crystal	system	functional	remark	point-defect segregation energy from bulk CoSi2 (negative if exothermic) [eV]
diffusion of the interstitial O along the coincidence interface of Si-terminated CoSi2(111) with β-Si3N4(0001)	matched at 4:1 surface cells, rotated by 0°, Si3N4 strained by -1.2% and -1.2%	RPBE	the same calculation in r2SCAN missed its lab check; an idealized interface; depends on the coverage, as the cell is narrow	-2.17